Simulation summary

- low-density a-InGaZnO4 (ρ = 5.24 g/cm³), O atom (bonded to 2 In, 1 Ga and 1 Zn; 2.84 Å from the defect) at interstitial H (charge +1; as a hydroxyl; nearest metals Zn at 2.5 Å, Zn at 2.5 Å, In at 2.8 Å, In at 2.8 Å and Ga at 2.9 Å): r2SCAN (remark: not checked against measurements; a learned potential made the glass; includes a lasting rearrangement of the glass; without the cell's charged background, about 0.2 eV higher per unit of positive charge; with the core hole its sign may differ) initial-state O 1s binding-energy shift (relative to its element's mean in the defect-free film) 0.45 eV, initial-state O 1s binding-energy shift (relative to the same atom without the defect) 0.02 eV
- aqueous cleavage of the Si-O bond of SiH-O at a corner of the cage Si4O6, whose other corners bear H (a cluster model of hydrogen silsesquioxane) by water (helped by H3PO4), 3 further explicit waters, etchant at 1 mol/L, associative path: r2SCAN-D4/SMD//B3LYP-D4 (remark: this method missed its lab check; a lower path may exist) Gibbs energy barrier at 25 °C (largest rise from the reactants or any minimum reached first) 52.6 kJ/mol, log10 of the Eyring rate per bond in s⁻¹ (25 °C, 1 mol/L of etchant) 3.6
- monoclinic ZrO2, Cl substituting for O complexed with an O vacancy, charge -2, spin 1/2, on the O site with 4 Zr at a mean 2.21 Å and the O site with 3 Zr at a mean 2.09 Å, about C1 symmetry, nucleus: Zr with 7 O at 2.06 to 2.25 Å, 3.44 Å from the atom with the most spin: HSE06 (remark: hardly checked against measurements for such a metal; the orbital term is left out, and may be large; the isotropic part lacks core polarization) axial ⁹¹Zr hyperfine coupling b (A∥ = a + 2b) 0.34 MHz
- In substituting for W in amorphous W2N, mean over sites: r2SCAN (remark: not checked against measurements; a learned potential made the glass) substitution energy (against bulk In and bulk W) 0.99 eV
- NH2/OH/NH-terminated amorphous Si2N2O (1.7, 3.4 and 3.4 groups/nm², respectively), reaction O-H* + PH2(tBu) → O-PH(tBu)* + H2 (PH2(tBu) = (tert-butyl)phosphine), 1.18 nm² cell: HSE06-D3(BJ)//r2SCAN+rVV10 (remark: r2SCAN+rVV10 missed its lab check on barriers; its edge-sharing tetrahedra may be unusually reactive; one patch of a glass that a learned potential made; the slab has a lower form) activation barrier (from the adsorbed state) 2.60 eV, transition-state energy (relative to the separated reactants) 1.97 eV
- cyclo[C(CCHO)CCHCHCH]_ad + O_ad → cyclo[C(CCO)CCHCHCH]_ad + OH_ad on the (211) surface of Rh: RPBE//rev-vdW-DF2 (remark: not checked against measurements) reaction energy (each species adsorbed separately) -0.31 eV
- Al [Fm-3m, #225], self-supporting film (orientation (111), thickness 2.3 nm), 10 atomic layers, 300 K, current along [10-1]: r2SCAN (remark: not checked against measurements) ballistic conductance per width (Fermi level shifted by -0.2 eV) 34.2 G₀/nm, ballistic conductance per width (Fermi level shifted by -0.1 eV) 35.1 G₀/nm, ballistic conductance per width (Fermi level shifted by +0.1 eV) 34.7 G₀/nm, ballistic conductance per width (Fermi level shifted by +0.2 eV) 35.5 G₀/nm
- added Ru atom in a-TiO2, charge 0, mean over cells' lowest sites: r2SCAN (remark: this method missed its lab check; a learned potential made the glass) distance from Ru to its nearest atom 1.99 Å
- bare (111)-oriented iridium surface, C atom (in C5H5; bonded to H and 2 C, and to Ir of the surface; C-C 1.43 to 1.49 Å, C-surface Ir 2.18 Å; one of 4 alike) of the adsorbed product of the step RuCp2 → Ru(C5H5)* + C5H5*, coverage 0.98 per nm²: r2SCAN ΔSCF on r2SCAN+rVV10 geometries (remark: not checked against measurements; the product may have lower forms) core-level C 1s binding-energy shift (relative to C bonded to H, 2 C and Ru in gaseous RuCp2, after adding the adsorbate-free surface's work function) -0.21 eV, initial-state part of the C 1s shift (relative to C bonded to H, 2 C and Ru in gaseous RuCp2, after adding the adsorbate-free surface's work function) 2.23 eV, final-state (screening) part of the C 1s shift (relative to C bonded to H, 2 C and Ru in gaseous RuCp2, after adding the adsorbate-free surface's work function) -2.44 eV
- polar orthorhombic (space group No. 29) Hf0.5Zr0.5O2 co-substituted with La (6.25% of cation sites) and Al (6.25% of cation sites) plus compensating O-site vacancies (3.12% of O sites), stress-free, one quasi-random Hf14Zr14La2Al2O62 cell: PBEsol (remark: not checked against measurements; the polar phase is strongly distorted) mean optical permittivity 5.14
- gas-phase dissociative ionization e⁻ + SnCl4(thf) → SnCl3(thf) + Cl⁺ + 2 e⁻, thf: tetrahydrofuran: r2SCAN-D4//ωB97X-D3(BJ) (remark: not checked against measurements) thermochemical threshold energy at 0 K 16.39 eV
- bare CsCl-type OsAl(110) with an atomically flat surface, primitive surface cell: LAK + Boltzmann transport (remark: the same calculation in r2SCAN missed its lab check on pure metals; the bare face reconstructs in a wider cell) diffuseness 1 - p of electron scattering (share of drift momentum lost, 0 if specular) 0.472, added resistivity times thickness per surface of a thick film (averaged over current directions) 5.23 μΩ cm nm, added resistivity times thickness per surface of a thick film (current along [001]) 0.57 μΩ cm nm, added resistivity times thickness per surface of a thick film (current along [1-10]) 9.86 μΩ cm nm, diffuseness 1 - p of electron scattering (share of drift momentum lost, 0 if specular) (before relaxation) 0.448, added resistivity times thickness per surface of a thick film (if it were fully diffuse) 11.08 μΩ cm nm
- H atom loss from gaseous TaHF4 to form TaF4: PBE0-D3(BJ)//ωB97X-D3(BJ) (remark: not checked against measurements) bond dissociation energy at 0 K 2.81 eV
- Mn at the coincidence interface of Ru(0001) with Ta-terminated WC-type TaN(0001), one solute atom per 1.01 nm², matched at 16:13 surface cells, rotated by 13.9°, TaN strained by 2.2% and 2.2%: PBEsol (remark: not checked against measurements; an idealized interface, with no sites tried inside the TaN) segregation energy from a substitutional site in bulk Ru (negative if bound) (most stable site) -0.01 eV
- B solute at the (11-21)[1-100] symmetrical tilt grain boundary in hcp Ru, one solute atom per 0.84 nm²: PBEsol (remark: only its sign in r2SCAN was checked against measurements) Rice-Wang change in the work of separation per solute atom (negative if embrittling) (solute left where the cleavage finds it) -1.30 eV
- amorphous oxide with a metal composition of In:Ga:Zn = 1:1:4, O atom (of a hydroxyl; neighbours Ga at 1.99 Å (which has 5 O), Zn at 2.01 Å (4 O), Zn at 2.18 Å (5 O); H at 0.979 Å; 0.98 Å from the defect) at interstitial H (charge +1; as a hydroxyl; nearest metals Zn at 2.4 Å, Ga at 2.5 Å, Zn at 2.7 Å, Zn at 2.7 Å and Zn at 2.7 Å): HSE06 on r2SCAN geometries (remark: such values missed their lab check; a learned potential made the glass; includes a lasting rearrangement of the glass) quadrupole coupling C_Q of ¹⁷O -6.23 MHz, field-gradient asymmetry η 0.10
- YRhGe [Pnma, #62], r2SCAN structure, axes b < a < c: r2SCAN + Boltzmann transport with a constant mean free path (remark: not checked against measurements) transverse orbital magnetoresistance Δρ/ρ (averaged over three axes, with field times mean free path at 100 T nm) 0.67 %, transverse orbital magnetoresistance Δρ/ρ (averaged over three axes, with field times mean free path at 1000 T nm) 22 %, longitudinal orbital magnetoresistance Δρ/ρ (averaged over three axes, with field times mean free path at 100 T nm) 0.34 %, longitudinal orbital magnetoresistance Δρ/ρ (averaged over three axes, with field times mean free path at 1000 T nm) 11 %
- a-Al2O3 with a surface OH coverage of 7.2 per nm², reaction O-H* + WCl5 → O-WCl4* + HCl at a full inhibitor layer of acetylacetone (enol) (bound by Hacac + OH* → C5H7O2* + H2O; 3.6 per nm²), less one molecule per cell,, 1.11 nm² cell, gas at 10 Pa: transition-state theory on rev-vdW-DF2//r2SCAN+rVV10 (remark: not checked against measurements; from a constrained structure, not a true saddle; one patch of a glass that a learned potential made; the slab has a lower form; the top may be a constrained point on the way into the layer; with estimated vibrations) Arrhenius activation energy of the reaction from the adsorbed state (400 °C) 0.63 eV, log10 of the rate constant of the reaction from the adsorbed state in s⁻¹ (400 °C) 8.5, log10 of the reaction probability per collision (400 °C) -3.8
- amorphous In-Ga-Zn oxide (In:Ga:Zn = 2:1:2), In atom (bonded to 5 O; 3.73 Å from the defect) at an O vacancy holding two H (charge +2; as one H on metal and a hydroxyl; the missing O was bonded to 2 In and 2 Zn; nearest metals In at 2.2 Å, In at 2.6 Å, Zn at 2.7 Å, Zn at 3.0 Å and In at 3.8 Å): LAK on r2SCAN geometries (remark: such values missed their lab check, which had only other elements; a learned potential made the glass; the structure isn't a minimum in HSE06; the sign means little, as η is near 1) quadrupole coupling C_Q of ¹¹⁵In 229 MHz
- monoclinic HfO2, Ru substituting for Hf, net spin 3 μB at charge +1 and 2 μB at charge 0: HSE06 (remark: the host also self-traps holes; such values missed their lab check) emission width at 0 K (hole capture at charge 0) 0.48 eV
- elementary step N2* → 2N* on Mo(110) in the presence of 5.3 CN* per nm², 1.12 nm² cell: harmonic transition-state theory on RPBE//rev-vdW-DF2 (remark: the layer rearranges into a higher form than its reference, and a lower one may exist; the reactant is unbound in this method, so this means little) log10 of the forward rate constant in s⁻¹ (200 °C) 4.8, log10 of the forward rate constant in s⁻¹ (300 °C) 6.2, log10 of the forward rate constant in s⁻¹ (400 °C) 7.2
- hydrogen-terminated silicon (110) surface with one H atom on each topmost Si, reaction Si-H* + PH2(tBu) → Si-PH2* + isobutane (PH2(tBu) = (tert-butyl)phosphine), 1.25 nm² cell: rev-vdW-DF2//r2SCAN+rVV10 (remark: not checked against measurements) reaction energy (from the separated reactants to the separated products) -0.64 eV
- CH3C on Si-terminated t-MoSi2(112), 1.24 nm² cell: rev-vdW-DF2 (remark: lies above a mixture of thinner and denser layers in rev-vdW-DF2) work function (4.0 per nm²) 3.98 eV, mean Bader charge per adsorbate (4.0 per nm²) -1.65 e
- the gas-phase reaction P(OtBu)3 → P(OtBu)2 + OtBu: a collision-limit estimate on ωB97M-V//PBE0-D3(BJ) (remark: not checked against measurements) log10 of an upper bound on the high-pressure rate constant in s⁻¹ (200 °C) -21.5, log10 of an upper bound on the high-pressure rate constant in s⁻¹ (300 °C) -14.0, log10 of an upper bound on the high-pressure rate constant in s⁻¹ (400 °C) -8.8
- O-vacancy defect near the interface of an amorphous SiO2 film on amorphous InGaZnO4 (model #2), 6.4 Å into the amorphous InGaZnO4 from interface 2: r2SCAN (remark: one site in one model; shallow levels aren't counted; includes a wider rearrangement of the stack; a lower structure may be missing) stable charge across the gap of amorphous InGaZnO4 2 e
- amorphous As2Se3, reaction As-Se + H2O → As-OH + H-Se of one molecule with one As-Se bond, at one 2.4 Å bond picked as typical, with the attacked As bonded to 3 Se, and the leaving Se to 1 Se and 1 As at an angle of 97° to the bond: r2SCAN+rVV10 (remark: a learned potential made the glass) zero-point correction to the energy of the molecule beside the bond before it reacts (relative to the free gas and the empty glass) 0.06 eV, zero-point correction to the transition-state energy (relative to the free gas and the empty glass) -0.06 eV, zero-point correction to the reaction energy (from the free gas and the empty glass) -0.01 eV
- gaseous AlMe2(Me-amd), name: (N,N'-dimethylacetamidinato)dimethylaluminium: ωB97X-D3(BJ) zero-point energy 5.554 eV
- gaseous Ru(MeCp)⁻, triplet, anion of: (methylcyclopentadienyl)ruthenium: B2GP-PLYP-D3(BJ)//ωB97X-D3(BJ) (remark: a ground state's spin is unsure) electronic energy of the quintet relative to the triplet 0.21 eV
- the gas-phase ion-pair formation e⁻ + Si2H6 → Si2H5⁺ + H⁻ + e⁻: PBE0-D3(BJ)//ωB97X-D3(BJ) (remark: not checked against measurements) thermochemical threshold energy at 0 K 10.73 eV
- AlH2Br_ad → AlH2_ad + Br_ad on Al-terminated γ-TiAl (110): optB88-vdW//rev-vdW-DF2 (remark: this method puts whole depositions too far uphill; a bond is so stretched that an adsorbate may be little more than its pieces) reaction energy (each species adsorbed separately) 0.40 eV
- NaCl-type GaN with Er substituting 16.7% of the cations, stress-free, one quasi-random Ga40Er8N48 cell: r2SCAN (remark: the same calculation in HSE06 missed its lab check; 4f levels left out) theoretical band gap (counting any defect levels) 1.74 eV
- trigonal LiNbO3, Zn interstitial: HSE06 (remark: a lower state may be missing; the guest may have taken a host atom's site; this method missed its lab check on levels) zero phonon line (hole capture at charge +1) 4.56 eV, relaxation energy (hole capture at charge +1) 0.51 eV, mean phonon energy (hole capture at charge +1) 48 meV, lower bound on the Huang Rhys factor (hole capture at charge +1) 10.5, classical barrier to nonradiative capture (hole capture at charge +1) 8.13 eV, emission peak if radiative (hole capture at charge +1) 4.06 eV